Calculated properties

Within r2SCAN meta-GGA, C16 Zr2Rh (-1.5% (001) biaxial strain) is found to have a near-Fermi-level density of states (DOS, window half-width ≈ 0.2 eV) of 1.176 states/eV per atom, an E_strain of 6.698 meV/atom and an average in-plane normal stress (+ tensile, − compressive) of -3.817 GPa.
hcp Pd (P63/mmc) was studied in WC+SOC, where its near-Fermi-level density of states (DOS, window half-width ≈ 0.2 eV) equals 2.261 states/eV per atom.
An isolated sheet of TiMoSe4 was studied in DFT (PBEsol), where its near-Fermi-level density of states (DOS, window half-width ≈ 0.2 eV) equals 0.565 states/eV per atom.
hexagonal Rh3Al (P-6m2) (in the Co3Al lattice) was studied in DFT (PBEsol), where its near-Fermi-level density of states (DOS, window half-width ≈ 0.2 eV) equals 0.892 states/eV per atom, its mean carrier speed at the Fermi energy equals 3.674 10⁵ m/s, its intraband plasma frequency ω_p (isotropic average) equals 6.407 eV, its Drude ħω_p (ab-plane component) equals 7.106 eV, its ω_p ∥ c equals 4.709 eV and its mean ρ_0 × λ over crystal directions equals 6.335 10⁻¹⁶ Ω m².
Within rSCAN, monoclinic GeCSi6 (Cm) is found to have a near-Fermi-level density of states (DOS, window half-width ≈ 0.2 eV) of 0.071 states/eV per atom.
Within r2SCAN meta-GGA, Ta (Fm-3m) is found to have a near-Fermi-level density of states (DOS, window half-width ≈ 0.2 eV) of 1.150 states/eV per atom and a mean carrier speed at the Fermi energy of 5.778 10⁵ m/s.
Within PBE+D3, rhombohedral ordered KIn1.5Ga1.5 (R3m) (remark: doubtful) is found to have a near-Fermi-level density of states (DOS, window half-width ≈ 0.2 eV) of 0.263 states/eV per atom.
orthorhombic ScBN2 (Cmm2) (in the AlBN2 lattice) was studied in DFT-LDA, where its near-Fermi-level density of states (DOS, window half-width ≈ 0.2 eV) equals 0.205 states/eV per atom and its mean carrier speed at the Fermi energy equals 5.126 10⁵ m/s.